DFT results

r2SCAN+rVV10 with HSE06 band edges run on ordered Hg0.25Cd0.75Se (space group Pmn2_1), Se-on-Hg antisite defect, in the growth limit that most favours this defect finished: defect formation energy with EF halfway between the VBM and CBM = 1.32 eV
r2SCAN with HSE06 band edges run on lutetium tantalum oxide (LuTaO4) (space group I4_1/a), Lu self-interstitial finished: number of unpaired electrons in the +3 charge state = 0.00, number of unpaired electrons in the +2 charge state = 1, number of unpaired electrons in the +1 charge state = 0.00, number of unpaired electrons in the 0 charge state = 1, number of unpaired electrons in the -1 charge state = 0.00
r2SCAN with HSE06 band edges run on β-CdP2 (space group P4_32_12), O incorporated on the P sublattice, 8b (0.02, 0.02, 0.63) (remark: further charges may be stable) finished: (+1/−1) transition level above the valence band = 1.01 eV, (+1/−1) transition level below the conduction band = 1.13 eV
r2SCAN+rVV10 with HSE06 band edges run on ordered GeTe0.5Se0.5 (space group Pm), As incorporated on the Ge sublattice, 1b (0.46, 0.5, 0.47) (remark: further charges may be stable) finished: (+1/−1) transition level above the valence band = 0.17 eV, (+1/−1) transition level below the conduction band = 0.03 eV
r2SCAN+rVV10 run on ordered Ba0.5Sr0.5AgP (space group P-3m1), (0001) facet, outermost layer a half layer of Ba, subsurface AgP (remark: The ionisation energy lies outside the usual range, so it may be wrong) finished: theoretical surface band gap = 0.00 eV
r2SCAN+rVV10 with HSE06 band edges run on Ag2MgSiTe4 (space group I-42m), Al incorporated on the Si sublattice, in the growth limit that most favours this defect finished: energy of formation for net charge 0 with the electron chemical potential at the VBM = 0.60 eV, energy of formation for net charge -1 with the electron chemical potential at the VBM = 0.72 eV
r2SCAN run on FeB-type NdPt, (100) facet, outermost layer Nd, subsurface Pt finished: surface energy per unit area = 1.29 J/m^2
r2SCAN run on orthorhombic perovskite YInO3, (001) facet, outermost layer 2 O, subsurface O, from the bulk band edges finished: ionization potential (IP) = 6.14 eV